Co2PtNi2 [C2/m], (001)-oriented surface, film thickness 12.1 Å
functional: r2SCAN meta-GGA
net spin moment: 1.2 μ_B/atom

MgFe6Ge4 [R-3m], (10-11)-oriented surface, film thickness 4.2 Å
functional: r2SCAN meta-GGA
net spin moment: 1.5 μ_B/atom

V2CoNiSi2 [R-3m], (11-20)-oriented surface, film thickness 5.7 Å
functional: r2SCAN meta-GGA
net spin moment: 0.6 μ_B/atom

PbMnBr4 [P2/m]
functional: HLE16
net spin moment: 0.8 μ_B/atom

Fe8Al3 [R-3m], (10-11)-oriented surface, film thickness 6.9 Å
functional: DFT (PBEsol)
net spin moment: 1.6 μ_B/atom

cubic SrMnO3
functional: HSE06 hybrid DFT
net spin moment: 0.6 μ_B/atom

CoPt2Ni4 [R3m], (11-20)-oriented surface, film thickness 3.9 Å
functional: r2SCAN meta-GGA
net spin moment: 0.9 μ_B/atom

Rh3Sn4, film, in (100) orientation,, approx. thickness 12 Å, Co instead of the outermost Rh
functional: WC
net spin moment: 0.1 μ_B/atom

MnPt3 [P63/mmc], (0001)-oriented surface, film thickness 11.2 Å
functional: GAM
net spin moment: 1.2 μ_B/atom

FePtCu3 [Cm]
functional: DFT (PBEsol)
net spin moment: 0.6 μ_B/atom

LaTa2Fe3 [P4/mmm], (110)-oriented surface, film thickness 6.4 Å
functional: AM05
net spin moment: 0.4 μ_B/atom

W3CrB4 [Imm2], (010)-oriented surface, film thickness 7.7 Å
functional: DFT (PBEsol)
net spin moment: 0.1 μ_B/atom